First-principles data

(110) surface of germanium with every outermost atom terminated by a single hydrogen atom, etch step (*Ge)(*GeH)2Ge• + CHF3(g) → (*Ge)(*GeH)2GeF + CHF2(g) (the dangling bond taking F from CHF3), 1.36 nm² surface cell by r2SCAN+rVV10 (remark: its k-points omit Γ, so the gap may be too wide) → HOMO level of the slab before the etch step (E$_{vac}$ = 0) -4.88 eV, E$_{LUMO}$ (slab, before reaction, vs. vacuum) -4.07 eV, vacuum-referenced energy of the slab's highest occupied state after reaction and desorption of any volatile product -5.18 eV
4-atom Al nanocluster on the (101) face of α-cristobalite SiO$_{2}$ carrying 2.4 Me3SiO groups/nm² and 2.4 OH groups/nm², lowest-energy structure found, unreacted with the surface by DFT-PBEsol (remark: the same calculation in r2SCAN+rVV10 missed its lab check; may include a change of the surface itself; an atom lies within the surface; includes the cost of raising sunken adatoms to the surface; rests on an intact structure that is metastable against reacting with the surface) → binding energy per atom relative to isolated adatoms (positive = bound) 1.14 eV, single-atom removal energy, referenced to an isolated adatom on the surface 2.00 eV
amorphous In-Ga-Zn oxide (In:Ga:Zn = 1:1:2), In atom (bonded to 6 O at 2.13 to 2.29 Å), defect-free, quenched sample 8 by HSE06 on r2SCAN geometries (remark: such values missed their lab check, which had only other elements; a learned potential made the glass) → C_Q(¹¹⁵In) 147 MHz
beta-Ga2O3 (C2/m), Ca on Ga's site next to Si on Ga's site, in its lowest form at each charge by DD-r2SCAN (remark: not checked against measurements) → V$_{rel}$ (q = +1, E$_{F}$ = VBM) 8.8 Å3, trace of the relaxation volume tensor for q = +1, E$_{F}$ at the CBM 15.9 Å3
amorphous InGaZnO$_{4}$ with a low mass density of 4.75 g cm⁻³, O atom (neighbours Zn at 1.91 Å (which has 4 O), In at 2.07 Å (4 O), In at 2.20 Å (5 O); 2.87 Å from the defect) at an O vacancy (charge 0; the missing O was bonded to 3 In; nearest metals In at 1.8 Å, In at 1.9 Å, In at 2.3 Å, Ga at 3.2 Å and Zn at 3.6 Å), 1 eV smearing, energy calibration from the experimental ZnO peak position by LAK with a full core hole on r2SCAN geometries (remark: not checked against measurements; a learned potential made the glass) → O K-edge absorption cross section at the 1st of 3 peaks 0.75 Mb, O K-edge XANES peak height (absolute cross section, 2nd of 3 peaks) 0.59 Mb, O K-edge XANES peak cross-section (peak 3 of 3) 0.44 Mb
WSe$_{2}$ (tungsten(IV) selenide), W recoil, 2H stacking, 6 Se nearest neighbours, 0 K, 150-atom cell with r2SCAN+rVV10 lattice parameters, initial velocity roughly 3° from [$\bar{1}$010], at 38° to a bond, line of flight passing 1.6 Å from the W atom 2.9 Å ahead, individual trajectory for a 42.8 eV recoil by HSE06 on r2SCAN geometries (remark: not checked against measurements) → trajectory's peak potential energy above that of the defect-free crystal 32.94 eV
t-phase ZrO$_{2}$ (space group P42/nmc) with 6.25 cation% Sr and 12.5 cation% Ta, no applied stress, one SQS realization with cell contents Zr$_{26}$Ta$_{4}$Sr$_{2}$O$_{64}$ by r2SCAN+rVV10 (remark: this method missed its lab check; the tetragonal cell is distorted, and is tetragonal only on average) → energy referenced to the polar Pca21 structure 8.9 meV per formula unit
amorphous 10:1:1 indium-gallium-zinc oxide, O atom (bonded to 2 In and 2 Zn at 2.01 to 2.19 Å), quenched sample no. 5, free of defects by DFT-r2SCAN (remark: such values missed their lab check; a learned potential made the glass) → ¹⁷O quadrupolar coupling constant C_Q -3.29 MHz, asymmetry parameter of the nuclear quadrupole interaction 0.89
bare Mo(110), band of the antisymmetric Mo-C stretch of C bonded to three Mo, O and W (the highest in wavenumber of 3 such; one mode per cell) at the reacting site after the step W(CO)6 → W(CO)5* + CO*, 1.1 nm² cell by DFT-PBEsol (remark: the product may have lower forms) → average length of the bonds undergoing the stretching vibration 2.155 Å
the reaction Ir(MeCp)(cod)* → Ir(cyclo[C(CH2)CHCHCHCH])(cod)* + H* on Ir(211) precovered with 7.7 O per nm², 1.82 nm² cell, cod: 1,5-cyclooctadiene by optB88-vdW//rev-vdW-DF2 (remark: the same calculation in rev-vdW-DF2 missed its lab check on clean surfaces' barriers; it binds differently on the clean surface) → E$_{TS}$(covered) − E$_{TS}$(clean), both relative to the gas phase 2.34 eV
rhombohedral lanthanum aluminium oxide, cobalt dopant on an aluminum site, ground-state configuration in each charge state by DFT-HSE06 (remark: rough, as the host's stress is far from linear; the supercell may bias an open shell's anisotropy; not checked against measurements) → gradient of formation energy against tensile biaxial strain, (001) plane, charge -1, p-type limit (E$_{F}$ at VBM) -201 meV/%, formation energy strain slope, uniaxial tension ∥ [100], q = -1, E$_{F}$ − E$_{VBM}$ = 0 -44 meV/%
the gas-phase protolysis SnCl2I2 + HI → SnClI3 + HCl by transition-state theory with Eckart tunneling on PW6B95-D3(BJ)//ωB97X-D3(BJ) (remark: the same calculation in ωB97M-V missed its lab check on rates) → log10 of the high-pressure-limit rate constant (cm³ molecule⁻¹ s⁻¹) at 100 °C -23.2, log10 of the high-pressure-limit rate constant (cm³ molecule⁻¹ s⁻¹) at 200 °C -21.2, log10 of the high-pressure-limit rate constant (cm³ molecule⁻¹ s⁻¹) at 300 °C -19.8, log10 of the high-pressure-limit rate constant (cm³ molecule⁻¹ s⁻¹) at 400 °C -18.9